Formula, Symmetry, Case, Method, Remark, Substitution energy [eV]
layered perovskite distrontium ruthenate, -, "Re_Ru, 1 in 5", PBEsol, doubtful, -2.01
MgCd3Zn4O8, Pm, "Hg_Cd (site 3 of 3), 1 in 6", PBEsol, -, 1.63
YCuF6, R-3, "Ag_Cu, 1 in 4", PET-OMat-S (machine-learned potential), -, 1.78
MgScRhZn, F-43m, "Pd_Rh, 1 in 8", r²SCAN, -, -0.22
Y5SnSe4, I4/m, "I substituting for Se, 1 in 12", PBEsol, -, 1.92
Pd3S, Cmcm, "Br_S, 1 in 8", r²SCAN, -, 1.77
Ga2AlP3, P3m1, "Zn_Al (site 1 of 2), 1 in 8", PBEsol, -, 1.38
TaRh6Pt5, Cmmm, "Ag_Pt (site 2 of 3), 1 in 15", r2SCAN+SOC, doubtful: it includes the strain energy of another functional's geometry, 1.32